First-principles data

| Crystal | Symmetry | Functional | Formation energy [eV per atom] |
|---|---|---|---|
| NdNi2Si2 | I4/mmm | PBEsol | -0.81 |
| trigonal CrAgTe2 | P-3m1, no. 164 | PBEsol | -0.05 |